DFT results

| crystal | symmetry | case | method | result |
|---|---|---|---|---|
| InRuSc2 | No. 123 | Sc 2p3/2 core level | HSE06 | binding energy relative to the Fermi level 398.53 eV |
| A15 GaNb3 | No. 223 | Nb 3d core level, reference: niobium, in space group 229 | r2SCAN | binding energy relative to the Fermi level 202.54 eV; core-electron binding energy shift (ΔCEBE) 0.24 eV; initial-state shift 0.30 eV; screening contribution to ΔE_B -0.06 eV |
| L12 GaFe3 | - | Ga 2p core level, reference: gallium, in space group 64 | r2SCAN | binding energy relative to the Fermi level 1116.05 eV; core-electron binding energy shift (ΔCEBE) -0.35 eV; initial-state shift -0.38 eV; screening contribution to ΔE_B 0.03 eV |
| SrMoO3 | P4/mmm | O 1s core level, reference: IrO2, in space group 136 | r2SCAN | binding energy relative to the Fermi level 530.28 eV; core-electron binding energy shift (ΔCEBE) 0.28 eV; initial-state shift -0.21 eV; screening contribution to ΔE_B 0.49 eV |
| Al3Pt5 | No. 55 | Al 2p core level, reference: aluminium, in space group 225 | r2SCAN | binding energy relative to the Fermi level 73.39 eV; core-electron binding energy shift (ΔCEBE) 0.69 eV; initial-state shift 0.20 eV; screening contribution to ΔE_B 0.49 eV |
| Nb3NiSe6 | No. 182 | Nb 3d core level, reference: niobium, in space group 229 | r2SCAN | binding energy relative to the Fermi level 203.43 eV; core-electron binding energy shift (ΔCEBE) 1.13 eV; initial-state shift 1.28 eV; screening contribution to ΔE_B -0.15 eV |
| La10Si8O3 | No. 191 | Si 2p3/2 core level | HSE06 | binding energy relative to the Fermi level 98.69 eV |
| YIrSi | Pnma | Ir 4f core level, reference: iridium, in space group 225 | r2SCAN | binding energy relative to the Fermi level 60.22 eV; core-electron binding energy shift (ΔCEBE) -0.58 eV; initial-state shift -0.87 eV; screening contribution to ΔE_B 0.29 eV |
| FeSi-type AlPt | - | Al 2p core level, reference: aluminium, in space group 225 | r2SCAN | binding energy relative to the Fermi level 72.91 eV; core-electron binding energy shift (ΔCEBE) 0.21 eV; initial-state shift -0.33 eV; screening contribution to ΔE_B 0.54 eV |
| C40 VSi2 | - | Si 2p core level, reference: silicon, in space group 227 | r2SCAN | binding energy relative to the Fermi level 99.10 eV; core-electron binding energy shift (ΔCEBE) 0.31 eV; initial-state shift 0.59 eV; screening contribution to ΔE_B -0.28 eV |
| Sn2Zr | No. 70 | Sn 3d core level, reference: white tin, in space group 141 | r2SCAN | binding energy relative to the Fermi level 484.79 eV; core-electron binding energy shift (ΔCEBE) -0.11 eV; initial-state shift -0.24 eV; screening contribution to ΔE_B 0.13 eV |
| PtNiSi2 | No. 11 | Ni 2p core level, reference: NiAl, in space group 221 | r2SCAN | binding energy relative to the Fermi level 853.36 eV; core-electron binding energy shift (ΔCEBE) 0.56 eV; initial-state shift 0.65 eV; screening contribution to ΔE_B -0.09 eV |
| CuGe | No. 194 | Ge 3d core level, reference: germanium, in space group 227 | r2SCAN | binding energy relative to the Fermi level 28.98 eV; core-electron binding energy shift (ΔCEBE) -0.38 eV; initial-state shift 0.09 eV; screening contribution to ΔE_B -0.47 eV |
| Ag2Pd3As2 | No. 12 | Pd 3d core level, reference: palladium, in space group 225 | r2SCAN | binding energy relative to the Fermi level 336.29 eV; core-electron binding energy shift (ΔCEBE) 1.21 eV; initial-state shift 0.60 eV; screening contribution to ΔE_B 0.61 eV |
| Ti4C3N | No. 221 | N 1s core level | HSE06 | binding energy relative to the Fermi level 396.49 eV |
| Au2Nb3 | No. 139 | Nb 3d core level, reference: niobium, in space group 229 | r2SCAN | binding energy relative to the Fermi level 202.96 eV; core-electron binding energy shift (ΔCEBE) 0.66 eV; initial-state shift 0.70 eV; screening contribution to ΔE_B -0.04 eV |